Simulation summary

Q: What does HSE06 give for Ta2Nb2GeSi (P4mm) (on the lattice of Ta2Zr2GeSi)?
A: The calculated energy gap is 0.00 eV.

Task: estimate the HSE06 result for orthorhombic In3Zn3Co3Zr2Hf (Imm2, #44).
Answer: calculated energy gap 0.17 eV